Computed values

r²SCAN+rVV10 run on SO₂Cl₂ on the bare copper (111) surface, coverage 1.14 per nm², reacted: split into SO2 (on Cu) and 2 × Cl (on Cu), 2 S-Cl bonds opened finished: shortest bond from adsorbate Cl to surface Cu = 2.34 Å, shortest bond from adsorbate O to surface Cu = 2.02 Å
r²SCAN+rVV10 run on AlCl₃ on the bare Cu₂O(111) surface, molecular adsorption, coverage 0.81 nm⁻² (remark: distant slab atoms move, so it may depend on the cell's size; the surface is metastable, as it has a lower form) finished: shortest bond from adsorbate Cl to surface Cu = 2.21 Å, shortest bond from adsorbate Al to surface O = 1.75 Å, largest change in Al-Cl bond length on adsorption = 0.160 Å